## ordered CsSnI0.5Br0.5Cl2 [P4/mmm], 1 + 1 superlattice
HSE06@PBE results
remark: doubtful: differences from other cells or methods may come from unequal k-meshes, smearings or other settings
calculated band gap: 1.1 eV

## ordered NiGe0.5Si0.5 [Pmn2_1]
PBEsol results
remark: doubtful: it includes the strain energy of another functional's geometry
formation energy: -0.5 eV per atom

## TiSeS [P-3m1], 2 + 2 superlattice
r²SCAN+D3(BJ) results
density: 4.323 g/cm³
mean distance to the nearest neighbour: 2.482 Å
lattice constant a: 3.464 Å
lattice constant c: 11.75 Å
mean distance from Se to its 3 nearest neighbours: 2.531 Å
mean distance from S to its 3 nearest neighbours: 2.432 Å

## ordered Cd0.25Mg0.75Se0.5S0.5 [Cm], 1 + 1 superlattice
PET-MAD-S 1.6+D3(BJ) (machine-learned potential) results
volume: 25 Å³ per atom

## TiMoSi2 [P-6m2]
LDA results
remark: doubtful: it includes the strain energy of another functional's geometry
formation energy: -0.4 eV per atom

## GaSe, isolated sheet
LDA results
remark: doubtful: it includes the strain energy of another functional's geometry
formation energy: -0.5 eV per atom

## PdFe2 [I4/mmm]
PBEsol results
density of states within about 0.4 eV of the Fermi level: 0.897 states/eV per atom
spin polarisation near the Fermi level: -61.90 %
largest spin moment on one atom: 2.859 μB

## ordered Ti2Al0.5In0.5N [P-6m2], 1 + 1 superlattice
PBEsol results
formation energy: -1.3 eV per atom